Calculations on Ti2AuO (Cmcm, orthorhombic) with r2SCAN yield an electron occupation of the 3d subshell per titanium atom of 2.8, a centre of gravity of the occupied Ti 3d states with respect to the Fermi energy of -2.31 eV, an electron occupation of the 5d subshell per gold atom of 9.5, a centre of gravity of the occupied Au 5d states with respect to the Fermi energy of -5.24 eV, an electron occupation of the 2p subshell per oxygen atom of 4.9 and a centre of gravity of the occupied O 2p states with respect to the Fermi energy of -7.74 eV.
Calculations on Ta4Mo (I4/m) with r2SCAN yield a real part of the relative permittivity at 633 nm of -0.40 and an imaginary permittivity ε″ at 633 nm of 17.
With r2SCAN, we obtain for the 121Sb Mössbauer spectrum of Li2Sb(CO3)(PO4) (P2_1/m, monoclinic) a chemical isomer shift of antimony with respect to InSb of -5.62 mm/s, a quadrupole coupling eQV_zz at the Sb site of 12.38 mm/s, a principal component of the electric field gradient at the antimony site of -28.2 ×10²¹ V/m² and an EFG asymmetry (Sb) of 0.17.
With r2SCAN+U, we obtain for Rb2CaCuF6 (P4/mmm, tetragonal) a formation energy per atom of -3.06 eV per atom.
With r2SCAN, we obtain for Li2EuSiO4 (I-42m, tetragonal) a magnitude of e²qQ/h at the O site of 2.20 MHz and a highest-frequency O NQR line of 0.661 MHz.
With r2SCAN, we obtain for Ca5AgAl2 (I4/mcm, tetragonal) a modulus of rigidity (G) of 11.8 GPa, a Young's modulus E of 31.1 GPa, a transverse contraction ratio of 0.32, a ρ of 2.45 g/cm³, a bulk modulus of elasticity of 28.6 GPa and a universal elastic anisotropy (AU) of 2.2.
With r2SCAN+U+rVV10, we obtain for Tl2AgCrCl6 (C2/m, monoclinic) a conduction-band effective mass at 5° from the c axis of 0.87 m_0, an electron effective mass m* along a direction tilted 5° from the reciprocal axis a* of 1.0 m_0 and a me*[010] of 1.5 m_0.
With r2SCAN, we obtain for Li3LaNp2S6 (C2/m, monoclinic) a hull distance of 41 meV atom⁻¹, a cohesive energy per atom of 4.89 eV per atom, a ρ of 5.14 g/cm³ and a heat of formation with spin-orbit effects included of -1.931 eV per atom.